Computed values

Sn2Ge5Si5 (Pm), antimony at the silicon position (site 3 of 5), 1 of 10 replaced | RPBE (remark: doubtful: it includes the strain energy of another functional's geometry) | ΔE_sub 0.5 eV